Simulation summary

compound & symmetry & system & method & remark & result \\
\hline
rhombohedral IGZO & R3m & neutral F in an interstitial position, 28-atom supercell & r2SCAN meta-GGA & - & net magnetic moment of the simulation cell (spin only) 1 μB; largest local spin magnetic moment μ_spin 0.149 μB \\
monoclinic Mg3NiF8 & P2/m & O substitutional on F (site 2 of 4), dopant: O, 12.5% & HSE06 hybrid DFT & doubtful & computed maximum gap around the Fermi energy 3.100 eV \\